Within r²SCAN+rVV10 shifted to the HSE06 gap, C13H9FN4O4 [P-1] is found to have a calculated absorption edge offset above Eg of 0.03 eV, an E_onset (direct absorption, α = 10/μm) of 2.56 eV, a linear absorption coefficient (direct transitions, 589 nm) of 0.00 per μm and a maximum theoretical PV efficiency for a 0.5-micrometer-thick absorber (direct absorption only) of 12.9 %.
Within r²SCAN+rVV10 shifted to the HSE06 gap, Sr4Bi2O [I4/mmm] is found to have a calculated absorption edge offset above Eg of 0.19 eV, an E_onset (direct absorption, α = 10/μm) of 2.09 eV, a linear absorption coefficient (direct transitions, 589 nm) of 11 per μm and a maximum theoretical PV efficiency for a 0.5-micrometer-thick absorber (direct absorption only) of 25.6 %.
C10H10BCl2F4Mo [Pmmn] was studied in r²SCAN+rVV10 shifted to the HSE06 gap, where its calculated absorption edge offset above Eg equals 0.01 eV, its E_onset (direct absorption, α = 10/μm) equals 3.70 eV, its linear absorption coefficient (direct transitions, 589 nm) equals 0.00 per μm and its maximum theoretical PV efficiency for a 0.5-micrometer-thick absorber (direct absorption only) equals 1.7 %.
Within r²SCAN+rVV10 shifted to the HSE06 gap, Cs6WP4 [P63mc] is found to have a calculated absorption edge offset above Eg of 0.53 eV, an E_onset (direct absorption, α = 10/μm) of 2.02 eV, a linear absorption coefficient (direct transitions, 589 nm) of 13 per μm and a maximum theoretical PV efficiency for a 0.5-micrometer-thick absorber (direct absorption only) of 18.3 %.
LiTiON [Pmmn] was studied in r²SCAN shifted to the HSE06 gap, where its calculated absorption edge offset above Eg equals 0.18 eV, its E_onset (direct absorption, α = 10/μm) equals 3.02 eV, its linear absorption coefficient (direct transitions, 589 nm) equals 0.00 per μm and its maximum theoretical PV efficiency for a 0.5-micrometer-thick absorber (direct absorption only) equals 13.2 %.
Ca4AsS2Br [I4/mmm] was studied in r²SCAN+rVV10 shifted to the HSE06 gap, where its calculated absorption edge offset above Eg equals 0.11 eV, its E_onset (direct absorption, α = 10/μm) equals 2.87 eV, its linear absorption coefficient (direct transitions, 589 nm) equals 0.00 per μm and its maximum theoretical PV efficiency for a 0.5-micrometer-thick absorber (direct absorption only) equals 16.4 %.
Rb2PuI4Br2 [C2/m] was studied in r²SCAN+rVV10 shifted to the HSE06 gap, where its calculated absorption edge offset above Eg equals 0.23 eV, its E_onset (direct absorption, α = 10/μm) equals 2.36 eV, its linear absorption coefficient (direct transitions, 589 nm) equals 6.7 per μm and its maximum theoretical PV efficiency for a 0.5-micrometer-thick absorber (direct absorption only) equals 23.3 %.
Within r²SCAN+U shifted to the HSE06 gap, CoO2 [Pnma] is found to have a calculated absorption edge offset above Eg of 0.16 eV, an E_onset (direct absorption, α = 10/μm) of 1.96 eV, a linear absorption coefficient (direct transitions, 589 nm) of 23 per μm and a maximum theoretical PV efficiency for a 0.5-micrometer-thick absorber (direct absorption only) of 23.7 %.
Within r²SCAN shifted to the HSE06 gap with spin–orbit coupling, Rb2HgPb [Cmcm] is found to have a calculated absorption edge offset above Eg of 0.18 eV, an E_onset (direct absorption, α = 10/μm) of 1.30 eV, a linear absorption coefficient (direct transitions, 589 nm) of 70 per μm and a maximum theoretical PV efficiency for a 0.5-micrometer-thick absorber (direct absorption only) of 16.0 %.
Within r²SCAN shifted to the HSE06 gap, CaEuNBr [R3m] is found to have a calculated absorption edge offset above Eg of 0.06 eV, an E_onset (direct absorption, α = 10/μm) of 1.58 eV, a linear absorption coefficient (direct transitions, 589 nm) of 26 per μm and a maximum theoretical PV efficiency for a 0.5-micrometer-thick absorber (direct absorption only) of 30.3 %.
Within r²SCAN+rVV10 shifted to the HSE06 gap, PbTcO4I [C2/m] is found to have a calculated absorption edge offset above Eg of 0.17 eV, an E_onset (direct absorption, α = 10/μm) of 2.74 eV, a linear absorption coefficient (direct transitions, 589 nm) of 2.3 per μm and a maximum theoretical PV efficiency for a 0.5-micrometer-thick absorber (direct absorption only) of 19.7 %.
Within r²SCAN shifted to the HSE06 gap, Cs2SrPu3O12 [R-3m] is found to have a calculated absorption edge offset above Eg of 0.00 eV, an E_onset (direct absorption, α = 10/μm) of 2.74 eV, a linear absorption coefficient (direct transitions, 589 nm) of 0.00 per μm and a maximum theoretical PV efficiency for a 0.5-micrometer-thick absorber (direct absorption only) of 8.0 %.
Within r²SCAN shifted to the HSE06 gap, Cu2In2SeS3 [C2] is found to have a calculated absorption edge offset above Eg of 0.04 eV, an E_onset (direct absorption, α = 10/μm) of 2.30 eV, a linear absorption coefficient (direct transitions, 589 nm) of 8.6 per μm and a maximum theoretical PV efficiency for a 0.5-micrometer-thick absorber (direct absorption only) of 31.7 %.
Within r²SCAN+rVV10 shifted to the HSE06 gap, GaSiTe3 [C2/m] is found to have a calculated absorption edge offset above Eg of 0.82 eV, an E_onset (direct absorption, α = 10/μm) of 1.97 eV, a linear absorption coefficient (direct transitions, 589 nm) of 11 per μm and a maximum theoretical PV efficiency for a 0.5-micrometer-thick absorber (direct absorption only) of 11.4 %.
Within r²SCAN+rVV10 shifted to the HSE06 gap, LiAcNI [R3m] is found to have a calculated absorption edge offset above Eg of 0.68 eV, an E_onset (direct absorption, α = 10/μm) of 3.52 eV, a linear absorption coefficient (direct transitions, 589 nm) of 0.00 per μm and a maximum theoretical PV efficiency for a 0.5-micrometer-thick absorber (direct absorption only) of 2.4 %.
Within r²SCAN shifted to the HSE06 gap, BaPt2P3 [P21/c] is found to have a calculated absorption edge offset above Eg of 0.41 eV, an E_onset (direct absorption, α = 10/μm) of 1.05 eV, a linear absorption coefficient (direct transitions, 589 nm) of 32 per μm and a maximum theoretical PV efficiency for a 0.5-micrometer-thick absorber (direct absorption only) of 10.0 %.